Calculated properties

formula, space group, system, theory, result
Ca6GaSbO2(1 1 0) surface, Fm-3m, another cut, r²SCAN, surface energy 1.19 J/m2
Sr2Pt2In, C2/c, -, r²SCAN, net magnetic moment 0.00 μB/atom